First-principles data

tetragonal Ta2NiRuSn2 (space group No. 122) | r²SCAN+SOC | valence spin splitting 0.00 meV | conduction spin splitting 0.00 meV